Computed values

4H-SiC, point defect Nb_C, 4H polytype, C k site, charge state +1, Nb relaxed off-site, free-carrier scattering neglected, directionally averaged / HSE06 (partly with r2SCAN force constants) + T-matrix and Boltzmann transport (remark: the same calculation in r2SCAN missed its lab check on dopants that give free carriers; the defect's scattering is probably a little low; from a small supercell, whose images affect the defect strongly) / phonon thermal conductivity at 300 K and a defect density of 1 × 10¹⁷ cm⁻³: 467 W m-1 K-1 / κL at 300 K with 1 × 10¹⁸ defects/cm³: 433 W m-1 K-1 / κ_lat(300 K) at a defect concentration of 1×10¹⁹ cm⁻³: 303 W m-1 K-1 / kph (300 K, defect conc. 1e20 cm⁻³): 140 W m-1 K-1